First-principles data

crystal	space group	system	functional	remark	result
AuAg2MnS4	No. 121	+0.5% (001) biaxial strain	r²SCAN	-	lowest optical phonon frequency at Γ (imaginary shown as negative) -43.19 cm^-1
Ag2CdGeSe2Te2	C2	+1% uniaxial strain along [010], other dimensions held	r²SCAN	-	nearest-neighbor distance averaged over all atoms 2.556 Å; smallest first-neighbour distance of tellurium 2.622 Å; maximum distance from Te to its first-shell neighbors 2.869 Å
MgCaPH	No. 129	-	GGA-PBEsol	-	incompressibility 48 GPa
BiAg3Se4	No. 12	-	GGA-PBEsol	-	V/N 22 Å3/atom
Cd2ZnMgS2Se2	No. 6	-	r²SCAN	-	average electron effective mass 0.17 m₀
RbCsGe2F6	No. 6	-	r²SCAN	-	E_form -2.6 eV atom⁻¹
BaCdCu2Zn	I-4m2	on the lattice of BaCdAu2Zn	r²SCAN	-	DOS within ~0.2 eV of EF 0.453 states/eV per atom
NbLaS4	No. 13	-	r²SCAN	without LO-TO splitting	top zone-centre optical mode 419 cm^-1
Bi2Ag3K3	No. 166	-	DFT-LDA	doubtful	harmonic mean of the directional hole effective masses 0.340 m₀
Ga2AlInTeSe3	No. 8	(100) in-plane biaxial strain of +1.6%, no out-of-plane cell relaxation	HSE06+D3(BJ)	-	computed energy gap 1.2 eV
Mo2BaO4	No. 74	-	r²SCAN	-	V/N 14 Å3/atom
CdSrBaSb2	No. 36	-	HISS	-	computed energy gap 1.2 eV